Relaxed structures from a DFT study of these cases:
- an O vacancy with added H near the interface of orthorhombic Hf0.5Zr0.5O2(100) on amorphous SiO2
- an O vacancy near the interface of orthorhombic Hf0.5Zr0.5O2(100) on amorphous SiO2

They can include metastable forms and reference structures, such as a clean host or a free molecule. Learned potentials proposed many of the starting structures, and made any amorphous part.

A periodic cell (HHf25O173Si37Zr25, charge -1), relaxed in r2SCAN:
261
Lattice="11.3069 0 0 0.0483 11.343 0 0 0 25.8547" pbc="T T T"
O 11.187 10.256 0.023
O 6.747 1.042 0.115
O 9.313 1.843 0.244
O 2.881 5.981 0.157
O 4.949 7.642 0.236
O 0.35 6.754 0.296
O 7.27 8.83 0.252
O 4.904 4.108 0.379
O 2.446 10.893 0.375
Zr 9.117 4.089 0.919
Hf 1.098 4.95 0.94
Zr 2.425 1.821 0.964
Hf 3.555 9.267 1.044
Zr 11.297 8.585 1.167
Hf 5.929 2.755 1.324
Zr 4.65 5.817 1.292
Zr 6.835 10.688 1.263
Hf 10.466 0.595 1.427
Hf 8.241 7.377 1.377
O 8.801 10.721 1.728
O 4.266 1.587 1.774
O 10.918 3.659 1.814
O 6.605 6.182 1.835
O 1.858 8.425 1.872
O 7.691 3.308 2.402
O 2.029 3.399 2.443
O 5.326 10.077 2.405
O 0.933 1.077 2.464
O 9.916 7.913 2.536
O 8.902 5.592 2.568
O 6.495 1.014 2.722
O 3.21 5.575 2.662
O 4.157 7.911 2.657
O 11.041 10.219 2.677
O 0.701 6.106 2.926
O 5.291 4.022 2.981
O 7.491 8.649 2.958
O 3.011 10.726 3.034
O 9.782 1.606 3.097
Zr 4.604 0.505 3.617
Zr 0.262 2.845 3.618
Zr 7.062 5.109 3.637
Zr 2.422 7.321 3.621
Zr 9.268 9.686 3.712
Hf 7.95 1.806 4.011
Hf 3.434 4.072 4.02
Hf 10.306 6.29 4.006
Hf 5.654 8.586 3.957
Hf 1.254 10.877 3.983
O 3.493 1.981 4.452
O 10.329 4.23 4.506
O 5.822 6.523 4.451
O 1.242 8.788 4.492
O 8.085 11.091 4.508
O 0.502 1.281 5.039
O 7.296 3.551 5.046
O 9.573 8.084 5.043
O 5.061 10.335 5.032
O 2.753 5.81 5.124
O 1.68 3.553 5.235
O 8.471 5.824 5.214
O 6.178 1.294 5.323
O 3.945 8.08 5.26
O 10.712 10.38 5.272
O 4.687 4.25 5.71
O 0.184 6.516 5.71
O 6.962 8.808 5.666
O 2.464 11.079 5.723
O 9.163 2.008 5.753
Zr 2.303 1.801 6.296
Zr 9.104 4.08 6.302
Zr 4.573 6.347 6.288
Zr 0.071 8.631 6.277
Zr 6.85 10.89 6.291
Hf 10.367 0.633 6.621
Hf 8.123 7.424 6.59
Hf 3.648 9.68 6.618
Hf 5.858 2.877 6.666
Hf 1.364 5.137 6.666
O 6.431 6.228 7.099
O 1.926 8.551 7.122
O 4.133 1.739 7.18
O 10.946 3.976 7.164
O 8.681 10.832 7.156
O 0.826 1.137 7.624
O 9.889 7.957 7.637
O 7.621 3.438 7.719
O 3.146 5.662 7.7
O 5.4 10.242 7.662
O 8.78 5.693 7.848
O 11.035 10.227 7.84
O 4.277 7.986 7.864
O 6.52 1.171 7.975
O 1.984 3.403 7.951
O 0.748 6.274 8.345
O 7.508 8.565 8.317
O 9.758 1.761 8.423
O 5.233 3.954 8.424
O 3.053 10.817 8.382
Zr 6.94 5.227 8.928
Zr 2.501 7.448 8.894
Zr 9.202 9.756 8.899
Zr 4.739 0.655 8.982
Zr 0.169 2.899 8.973
Hf 10.207 6.436 9.192
Hf 1.21 10.853 9.172
Hf 5.699 8.719 9.296
Hf 7.923 1.938 9.363
Hf 3.418 4.055 9.366
O 5.692 6.62 9.679
O 1.199 8.792 9.65
O 10.307 4.371 9.832
O 8.229 11.282 9.925
O 3.502 1.98 9.983
O 0.589 1.236 10.16
O 9.603 8.171 10.231
O 2.716 5.842 10.267
O 5.145 10.476 10.264
O 7.3 3.719 10.424
O 8.41 5.993 10.414
O 10.692 10.409 10.381
O 3.887 8.222 10.541
O 6.17 1.478 10.637
O 1.598 3.566 10.657
O 7.021 8.967 10.933
O 11.304 6.565 11.033
O 4.65 4.316 11.058
O 2.246 10.872 11.14
O 9.166 2.222 11.15
Zr 9.044 4.298 11.526
Zr 4.444 6.427 11.463
Zr 0.131 8.692 11.464
Zr 2.167 1.6 11.558
Hf 10.051 0.46 11.709
Zr 6.743 10.987 11.694
Hf 8.236 7.584 11.845
Hf 1.224 5.291 11.896
Hf 5.896 3.072 12.147
O 6.378 6.413 12.158
O 1.833 8.253 12.283
Hf 3.353 9.542 12.321
O 10.87 4.013 12.562
O 8.486 11.131 12.559
O 0.281 1.53 12.698
O 2.997 5.865 12.854
O 9.878 8.235 12.883
O 3.5 1.053 12.954
O 8.775 5.842 13.013
O 10.992 10.364 12.963
O 5.161 10.422 13.094
O 6.098 1.294 13.156
O 7.452 3.845 13.233
O 4.614 7.788 13.19
O 1.909 3.331 13.329
Si 0.293 2.924 13.517
O 7.285 8.335 13.523
O 4.549 3.488 13.607
Si 6.106 7.281 13.577
Si 4.798 0.536 13.806
O 0.797 5.907 13.807
Si 10.322 9.323 14.036
Si 7.81 5.181 14.172
O 2.672 9.924 14.156
Si 3.188 3.574 14.449
Si 2.275 6.197 14.356
O 6.487 6.066 14.621
O 0.294 8.739 14.81
O 11.101 2.789 14.989
O 9.188 9.644 15.132
O 2.917 4.974 15.203
O 2.528 7.53 15.212
Si 1.845 9.012 15.195
O 4.707 0.679 15.41
O 8.678 4.97 15.503
O 2.928 2.439 15.559
O 0.124 0.354 16.049
O 9.105 1.574 16.094
Si 10.671 1.787 16.216
O 9.511 7.357 16.33
Si 4.187 1.868 16.424
O 5.153 3.174 16.608
Si 9.189 8.93 16.611
Si 9.408 5.79 16.715
O 1.726 9.684 16.678
Si 7.774 1.353 17.132
O 10.807 5.066 17.077
Si 0.442 10.558 17.176
O 7.766 9.064 17.408
O 10.419 9.627 17.42
O 11.253 2.519 17.533
O 7.638 3.041 17.561
O 3.672 1.44 17.912
Si 6.157 3.549 17.851
O 8.636 5.702 18.11
O 6.136 5.146 18.235
Si 10.969 3.93 18.258
O 8.673 0.839 18.503
O 0.699 0.003 18.554
Si 7.096 8.938 18.905
O 5.565 2.752 19.141
H 9.819 3.799 19.143
Si 7.363 5.85 19.054
O 0.928 4.338 19.196
O 5.476 9.066 19.192
Si 4.262 1.847 19.382
O 7.32 7.418 19.395
O 1.413 6.899 19.675
O 7.806 10.035 19.848
Si 8.581 0.097 19.897
Si 0.328 10.911 20.047
O 4.662 0.492 20.146
O 0.622 9.338 20.061
Si 1.298 5.414 20.315
O 10.108 11.116 20.438
O 3.329 2.645 20.474
O 7.552 5.097 20.473
O 3.139 8.765 20.484
Si 1.619 8.223 20.582
Si 4.748 8.803 20.631
O 2.734 5.116 20.97
O 1.138 0.394 21.129
O 7.953 1.041 21.055
O 5.157 4.351 21.271
O 5.221 7.432 21.365
Si 3.643 3.902 21.475
O 0.258 5.481 21.581
Si 4.746 0.152 21.726
Si 6.663 4.633 21.733
O 5.17 9.934 21.722
O 1.109 7.899 22.096
Si 7.304 1.685 22.347
O 7.312 3.292 22.332
O 3.353 0.373 22.471
O 5.809 1.088 22.505
Si 1.776 0.619 22.573
Si 0.491 6.557 22.782
O 6.556 5.785 22.876
Si 5.494 7.008 22.901
O 3.429 3.675 23.077
O 1.462 2.101 23.159
O 10.433 6.698 23.642
O 8.136 1.347 23.719
O 4.118 6.653 23.664
O 1.254 10.899 23.675
O 1.635 6.149 23.842
O 6.182 8.217 23.757
Si 2.555 2.831 24.146
Si 2.834 6.905 24.649
O 3.349 1.721 24.999
Si 7.947 1.865 25.218
Si 10.209 6.412 25.238
O 2.66 8.436 25.152
Si 5.885 8.667 25.256
Si 1.145 11.084 25.257
O 1.888 3.558 25.497
O 10.7 4.764 25.509
O 7.459 3.37 25.595
O 5.208 10.091 25.636
O 0.604 1.209 25.785
O 8.656 5.873 25.797
O 9.696 7.961 25.821

A periodic cell (HHf25O173Si37Zr25, charge +2, net moment 1 μB), relaxed in r2SCAN:
261
Lattice="11.3069 0 0 0.0483 11.343 0 0 0 25.8547" pbc="T T T"
O 11.191 10.239 0.031
O 6.733 1.039 0.133
O 2.877 5.981 0.093
O 4.95 7.632 0.208
O 9.312 1.843 0.259
O 0.365 6.756 0.253
O 7.273 8.825 0.252
O 4.889 4.098 0.372
O 2.455 10.9 0.372
Zr 9.114 4.085 0.924
Hf 1.103 4.962 0.939
Zr 2.416 1.817 0.95
Hf 3.56 9.268 1.029
Zr 11.289 8.562 1.168
Hf 5.911 2.752 1.327
Zr 4.633 5.817 1.265
Zr 6.827 10.676 1.266
Hf 10.462 0.581 1.427
Hf 8.226 7.365 1.372
O 8.794 10.72 1.737
O 4.25 1.581 1.771
O 10.919 3.671 1.818
O 6.584 6.178 1.838
O 1.864 8.423 1.85
O 7.674 3.301 2.404
O 2.022 3.38 2.445
O 5.303 10.068 2.388
O 0.926 1.068 2.458
O 9.895 7.906 2.534
O 3.164 5.561 2.612
O 8.887 5.583 2.571
O 4.159 7.889 2.643
O 6.481 1.002 2.733
O 11.035 10.206 2.68
O 0.68 6.128 2.906
O 5.271 4.023 2.981
O 7.475 8.655 2.955
O 3.001 10.715 3.039
O 9.778 1.605 3.098
Zr 4.586 0.497 3.608
Zr 0.25 2.835 3.607
Zr 7.045 5.101 3.627
Zr 2.413 7.316 3.595
Zr 9.255 9.682 3.7
Hf 5.641 8.579 3.943
Hf 7.941 1.8 4.004
Hf 3.42 4.065 3.997
Hf 10.291 6.288 3.996
Hf 1.245 10.87 3.975
O 3.487 1.978 4.459
O 10.327 4.23 4.512
O 5.81 6.519 4.46
O 1.239 8.778 4.491
O 8.086 11.09 4.522
O 0.497 1.271 5.039
O 7.288 3.545 5.049
O 9.566 8.078 5.042
O 5.059 10.328 5.025
O 2.748 5.802 5.102
O 1.67 3.547 5.24
O 8.455 5.821 5.213
O 6.172 1.288 5.336
O 3.932 8.076 5.259
O 10.702 10.371 5.275
O 4.679 4.246 5.71
O 0.175 6.511 5.71
O 6.956 8.806 5.669
O 2.459 11.075 5.728
O 9.16 2.008 5.757
Zr 2.296 1.792 6.282
Zr 9.099 4.076 6.281
Zr 4.566 6.336 6.262
Zr 0.067 8.62 6.256
Zr 6.847 10.881 6.276
Hf 10.361 0.626 6.601
Hf 1.353 5.129 6.646
Hf 8.118 7.423 6.571
Hf 3.643 9.673 6.601
Hf 5.851 2.873 6.651
O 6.42 6.238 7.111
O 1.915 8.556 7.137
O 4.124 1.749 7.195
O 10.937 3.976 7.176
O 8.673 10.84 7.179
O 0.811 1.134 7.627
O 9.875 7.966 7.641
O 7.61 3.441 7.727
O 3.133 5.654 7.694
O 5.388 10.239 7.658
O 8.777 5.692 7.843
O 11.035 10.216 7.842
O 4.269 7.983 7.875
O 6.515 1.164 7.995
O 1.97 3.397 7.968
O 0.74 6.285 8.343
O 7.504 8.572 8.333
O 9.749 1.765 8.434
O 5.228 3.964 8.435
O 3.047 10.819 8.391
Zr 6.936 5.236 8.895
Zr 2.49 7.441 8.866
Zr 9.203 9.757 8.887
Zr 4.723 0.644 8.96
Zr 0.145 2.892 8.955
Hf 1.197 10.848 9.15
Hf 10.195 6.449 9.167
Hf 7.914 1.945 9.349
Hf 3.414 4.049 9.333
Hf 5.695 8.726 9.277
O 5.68 6.621 9.697
O 1.232 8.797 9.698
O 10.318 4.392 9.847
O 3.502 1.976 10.002
O 8.281 11.306 9.989
O 0.587 1.221 10.169
O 9.607 8.178 10.249
O 2.71 5.831 10.27
O 5.156 10.475 10.26
O 7.28 3.731 10.438
O 8.395 6.01 10.406
O 10.704 10.397 10.384
O 3.873 8.215 10.575
O 6.178 1.48 10.658
O 1.581 3.553 10.687
O 7.02 8.985 10.947
O 11.307 6.584 11.018
O 4.63 4.304 11.078
O 9.169 2.256 11.153
O 2.288 10.874 11.182
Zr 4.472 6.415 11.435
Zr 2.16 1.584 11.524
Zr 9.033 4.322 11.499
Zr 0.127 8.694 11.457
Hf 10 0.465 11.669
Zr 6.741 10.992 11.692
Hf 1.212 5.291 11.823
Hf 8.233 7.602 11.834
Hf 5.921 3.082 12.092
O 6.385 6.423 12.177
Hf 3.353 9.497 12.302
O 1.808 8.219 12.402
O 10.85 4.061 12.572
O 8.467 11.175 12.607
O 0.249 1.553 12.733
O 2.99 5.837 12.861
O 9.88 8.239 12.902
O 8.778 5.866 13.019
O 10.974 10.394 12.96
O 3.45 1.235 13.057
O 5.078 10.488 13.076
O 6.071 1.337 13.181
O 7.453 3.852 13.244
O 4.595 7.777 13.214
O 1.869 3.408 13.387
Si 0.266 2.964 13.481
O 7.269 8.366 13.528
Si 6.102 7.301 13.583
O 4.599 3.607 13.651
Si 4.753 0.597 13.792
O 0.746 5.967 13.774
Si 10.303 9.355 14.019
Si 7.794 5.204 14.144
Si 2.202 6.41 14.194
O 2.673 9.989 14.165
Si 3.204 3.586 14.359
O 6.491 6.091 14.641
O 0.264 8.837 14.875
O 11.06 2.866 15.002
O 9.158 9.672 15.123
O 2.902 5.101 15.16
O 2.484 7.593 15.232
Si 1.832 9.108 15.197
O 4.698 0.739 15.426
O 8.663 4.99 15.507
O 2.946 2.639 15.645
O 9.036 1.345 16.045
Si 10.617 1.738 16.028
O 0.229 0.451 16.056
H 2.757 5.082 16.115
Si 4.177 1.911 16.425
O 9.46 7.408 16.439
O 5.291 3.1 16.627
Si 9.162 9.007 16.61
Si 9.397 5.827 16.687
O 1.744 9.755 16.706
O 10.823 5.074 17.032
Si 0.461 10.605 17.2
O 7.747 9.196 17.421
O 10.392 9.746 17.394
Si 8.725 1.865 17.555
O 10.384 2.52 17.589
O 7.712 3.062 17.629
O 3.688 1.477 17.91
Si 6.174 3.512 17.917
O 8.712 5.542 18.137
O 6.19 5.093 18.261
Si 10.696 4.111 18.356
O 0.616 0.145 18.544
O 8.533 0.718 18.605
Si 7.075 8.901 18.896
O 5.671 2.611 19.15
Si 7.425 5.802 19.088
O 0.76 4.196 19.21
O 5.465 8.949 19.172
O 7.432 7.382 19.279
Si 4.294 1.782 19.404
O 1.284 6.773 19.593
O 0.827 9.351 19.814
O 7.729 9.965 19.924
Si 0.378 10.873 20.023
Si 8.627 11.287 20.046
O 4.662 0.398 20.11
Si 1.219 5.32 20.318
O 10.127 10.899 20.386
O 3.381 2.607 20.46
O 7.578 5.07 20.506
Si 1.583 8.114 20.476
O 3.156 8.461 20.456
Si 4.745 8.653 20.622
O 2.694 5.028 20.854
O 1.096 0.365 21.142
O 8.068 0.983 21.138
O 5.152 4.362 21.209
O 5.36 7.342 21.344
Si 3.646 3.887 21.46
O 0.225 5.406 21.595
Si 4.719 0.052 21.705
O 5.075 9.823 21.693
Si 6.646 4.593 21.756
O 0.908 7.899 21.935
O 7.254 3.211 22.286
O 3.335 0.348 22.423
Si 7.298 1.613 22.393
O 5.833 0.949 22.451
Si 1.763 0.607 22.587
Si 0.426 6.563 22.749
O 6.557 5.705 22.923
Si 5.537 6.971 22.92
O 1.469 2.105 23.124
O 3.421 3.687 23.05
O 4.12 6.67 23.614
O 10.388 6.674 23.626
O 1.643 6.245 23.741
O 1.249 10.889 23.678
O 8.121 1.318 23.757
O 6.226 8.189 23.751
Si 2.547 2.838 24.138
Si 2.838 6.936 24.611
O 3.343 1.72 24.971
O 2.678 8.462 25.12
Si 10.197 6.4 25.236
Si 5.898 8.659 25.246
Si 7.939 1.859 25.253
Si 1.143 11.07 25.266
O 1.878 3.563 25.479
O 10.695 4.763 25.511
O 7.45 3.366 25.597
O 5.217 10.084 25.612
O 0.597 1.199 25.775
O 8.643 5.861 25.797
O 9.691 7.944 25.82

A periodic cell (HHf25O173Si37Zr25, charge +3), relaxed in r2SCAN:
261
Lattice="11.3069 0 0 0.0483 11.343 0 0 0 25.8547" pbc="T T T"
O 9.698 7.991 0.023
O 11.223 10.254 0.046
O 6.742 1.072 0.114
O 2.892 6.002 0.091
O 4.967 7.633 0.204
O 9.324 1.876 0.252
O 0.382 6.799 0.271
O 7.288 8.841 0.265
O 4.897 4.124 0.366
O 2.492 10.933 0.376
Zr 2.425 1.85 0.943
Zr 9.119 4.127 0.928
Hf 1.112 4.998 0.944
Hf 3.587 9.29 1.023
Zr 11.301 8.592 1.211
Zr 6.836 10.705 1.246
Hf 5.917 2.78 1.325
Zr 4.641 5.833 1.28
Hf 10.468 0.607 1.422
Hf 8.232 7.395 1.407
O 8.797 10.748 1.736
O 4.255 1.609 1.765
O 10.926 3.709 1.814
O 1.89 8.458 1.85
O 6.589 6.204 1.855
O 7.676 3.33 2.404
O 2.026 3.403 2.438
O 5.307 10.093 2.365
O 0.933 1.094 2.451
O 3.154 5.586 2.61
O 8.893 5.609 2.581
O 4.175 7.906 2.642
O 9.9 7.934 2.571
O 6.489 1.025 2.723
O 11.034 10.24 2.691
O 0.681 6.167 2.911
O 5.268 4.056 2.975
O 7.479 8.684 2.971
O 9.783 1.634 3.092
O 3.01 10.742 3.052
Zr 4.592 0.524 3.603
Zr 0.251 2.858 3.602
Zr 7.047 5.124 3.634
Zr 2.423 7.345 3.597
Zr 9.258 9.711 3.714
Hf 5.644 8.604 3.943
Hf 7.944 1.824 3.999
Hf 3.418 4.088 3.996
Hf 10.295 6.313 4.009
Hf 1.252 10.896 3.977
O 3.489 2.001 4.46
O 10.331 4.252 4.517
O 5.813 6.544 4.47
O 1.236 8.801 4.492
O 8.087 11.118 4.528
O 0.498 1.295 5.037
O 7.289 3.564 5.05
O 5.061 10.35 5.019
O 2.748 5.824 5.102
O 9.562 8.104 5.062
O 1.67 3.568 5.24
O 8.455 5.843 5.221
O 6.167 1.311 5.332
O 3.928 8.099 5.257
O 10.702 10.395 5.28
O 4.68 4.268 5.709
O 0.175 6.534 5.72
O 6.952 8.828 5.68
O 2.456 11.096 5.736
O 9.16 2.03 5.758
Zr 2.294 1.812 6.28
Zr 9.098 4.094 6.281
Zr 4.565 6.357 6.259
Zr 0.065 8.643 6.258
Zr 6.843 10.904 6.275
Hf 10.358 0.646 6.6
Hf 5.847 2.892 6.648
Hf 1.35 5.146 6.645
Hf 8.115 7.444 6.576
Hf 3.641 9.691 6.6
O 6.416 6.258 7.119
O 1.914 8.574 7.142
O 4.12 1.77 7.2
O 10.934 3.993 7.182
O 8.669 10.86 7.187
O 0.806 1.153 7.629
O 7.605 3.458 7.729
O 3.129 5.669 7.694
O 9.873 7.985 7.654
O 5.383 10.257 7.658
O 11.033 10.232 7.843
O 8.772 5.708 7.851
O 4.268 7.999 7.877
O 6.513 1.178 7.994
O 1.965 3.413 7.971
O 0.735 6.299 8.348
O 7.501 8.591 8.346
O 9.743 1.781 8.439
O 5.224 3.983 8.438
O 3.043 10.835 8.396
Zr 6.93 5.252 8.891
Zr 2.486 7.452 8.861
Zr 9.204 9.772 8.884
Zr 4.717 0.657 8.956
Zr 0.14 2.906 8.953
Hf 1.193 10.864 9.147
Hf 10.191 6.466 9.168
Hf 7.907 1.959 9.343
Hf 3.409 4.064 9.326
Hf 5.689 8.741 9.275
O 5.676 6.636 9.708
O 1.23 8.809 9.704
O 10.312 4.406 9.855
O 3.497 1.989 10.009
O 8.283 11.321 10.006
O 0.577 1.233 10.172
O 2.703 5.841 10.269
O 9.598 8.193 10.262
O 5.153 10.487 10.261
O 7.269 3.742 10.441
O 8.388 6.024 10.419
O 10.701 10.408 10.385
O 3.861 8.227 10.581
O 6.169 1.49 10.654
O 1.571 3.563 10.698
O 11.306 6.6 11.02
O 7.007 8.992 10.968
O 4.618 4.318 11.08
O 9.159 2.27 11.158
O 2.276 10.882 11.183
Zr 4.465 6.426 11.43
Zr 0.126 8.704 11.449
Zr 2.15 1.593 11.519
Zr 9.026 4.329 11.49
Hf 9.979 0.473 11.663
Zr 6.735 11.003 11.691
Hf 1.203 5.3 11.818
Hf 8.225 7.614 11.838
Hf 5.897 3.083 12.073
O 6.378 6.426 12.195
Hf 3.344 9.508 12.294
O 1.796 8.229 12.433
O 10.833 4.081 12.579
O 8.459 11.179 12.622
O 0.228 1.561 12.745
O 2.973 5.85 12.851
O 9.885 8.232 12.913
O 8.764 5.869 13.043
O 10.972 10.404 12.962
O 3.431 1.244 13.059
O 5.065 10.493 13.073
O 6.057 1.342 13.177
O 7.42 3.848 13.25
O 4.579 7.788 13.219
O 1.84 3.423 13.418
Si 0.243 2.976 13.476
Si 6.085 7.317 13.589
O 7.265 8.366 13.552
O 4.579 3.605 13.652
Si 4.737 0.604 13.781
O 0.732 5.985 13.786
Si 10.311 9.358 14.009
Si 7.733 5.21 14.112
Si 2.192 6.446 14.177
O 2.669 10.016 14.167
Si 3.188 3.606 14.367
O 6.46 6.1 14.656
O 0.259 8.864 14.904
O 10.976 2.882 14.993
O 2.906 5.131 15.148
O 9.158 9.646 15.123
O 2.477 7.612 15.238
Si 1.839 9.132 15.197
O 4.685 0.748 15.42
O 8.608 4.988 15.514
O 2.926 2.662 15.664
Si 10.603 1.749 16.026
O 0.294 0.538 16.129
O 9.072 1.222 16.105
H 2.846 5.157 16.11
Si 4.159 1.912 16.414
Si 9.505 5.831 16.518
O 9.449 7.396 16.543
O 5.271 3.118 16.605
Si 9.19 9.035 16.615
O 1.765 9.789 16.71
O 10.956 5.108 16.795
Si 0.495 10.636 17.225
O 7.785 9.197 17.43
O 10.427 9.759 17.385
Si 8.704 1.726 17.597
O 10.256 2.651 17.6
O 7.667 2.889 17.632
O 3.718 1.458 17.911
Si 6.18 3.482 17.875
Si 10.544 4.249 18.107
O 6.451 5.066 18.127
O 9.081 5.165 18.206
O 0.588 0.155 18.588
O 8.641 0.608 18.68
Si 7.196 8.75 18.894
Si 7.618 5.648 19.095
O 7.777 7.228 19.102
O 5.625 2.706 19.157
O 5.597 8.665 19.153
Si 4.317 1.765 19.408
O 0.162 4.245 19.371
O 1.072 6.718 19.585
O 1.089 9.377 19.791
O 7.776 9.818 19.962
O 4.781 0.399 20.097
Si 0.439 10.82 20.057
Si 8.7 11.129 20.111
O 3.234 8.039 20.315
Si 0.956 5.302 20.374
Si 1.623 8.016 20.43
O 10.188 10.661 20.414
O 3.375 2.534 20.469
O 7.575 4.947 20.518
Si 4.777 8.431 20.566
O 2.442 4.846 20.718
O 5.006 4.48 21.111
O 1.068 0.377 21.173
O 8.152 0.849 21.184
Si 3.537 3.877 21.402
O 5.521 7.246 21.365
O 4.882 9.682 21.57
Si 6.509 4.495 21.712
O 0.097 5.452 21.717
Si 4.764 11.274 21.666
O 0.95 7.908 21.9
O 6.962 3.018 22.119
O 3.356 0.354 22.366
Si 7.273 1.465 22.386
O 5.925 0.599 22.495
Si 1.788 0.611 22.598
Si 0.419 6.644 22.805
O 6.524 5.545 22.939
O 3.375 3.737 23.005
Si 5.591 6.887 22.957
O 1.482 2.112 23.114
O 4.135 6.672 23.595
O 8.139 1.395 23.743
O 1.657 6.292 23.747
O 10.396 6.819 23.679
O 1.298 10.89 23.692
O 6.298 8.101 23.774
Si 2.542 2.874 24.129
Si 2.868 6.96 24.617
O 3.361 1.769 24.951
O 2.718 8.489 25.109
Si 5.929 8.646 25.244
Si 7.95 1.904 25.252
Si 10.201 6.462 25.272
Si 1.173 11.083 25.279
O 1.87 3.597 25.465
O 10.699 4.82 25.509
O 7.461 3.408 25.596
O 5.245 10.079 25.571
O 0.616 1.216 25.766
O 8.646 5.909 25.809
